Computed values

According to r²SCAN+rVV10, Zr3AlN (001) deposited on Bi2Te2Se (0001) (remark: this method failed a lab check: work of separation) has a work of separation of 1.71 J/m². At the r²SCAN with HSE06 band edges level, the Ru3Ti–amorphous ZrO2 interface (remark: a learned potential made the glass; doubtful) shows a hole barrier of 3.63 eV. According to r²SCAN+rVV10 with HSE06 band edges, BN on MgPSe3 (remark: this method failed a lab check: barrier for holes) has a hole barrier from the lower sheet into the upper of 0.116 eV. At the r²SCAN with HSE06 band edges level, NiPt on amorphous HfO2 (remark: a learned potential made the glass; doubtful) shows a hole barrier of 3.05 eV. According to r²SCAN+rVV10 with HSE06 band edges, Fm-3m Cu(111) on I-42d MgGeAs2(001) (remark: this method failed a lab check: a barrier's change between two metals on one substrate) has an electron barrier of 1.11 eV and a hole barrier of 0.398 eV. At the r²SCAN+rVV10 with HSE06 band edges level, Si2CN4 (100) deposited on MnO2 (100) shows a valence offset (film less substrate) of 0.980 eV and a conduction offset (film less substrate) of 4.97 eV. At the r²SCAN+rVV10 level, single-layer MoS2/ZrSiTe shows a unrelaxed work of separation of 0.292 J/m², a spacing of 3.49 Å, a work function of the contact of 4.89 eV and a change of vacuum level on adding the sheet of 0.131 eV. At the r²SCAN+rVV10 with HSE06 band edges level, R-3m NaYS2(10-14) on F-43m ZnTe(110) shows a valence offset (film less substrate) of -1.10 eV and a conduction offset (film less substrate) of 0.0450 eV.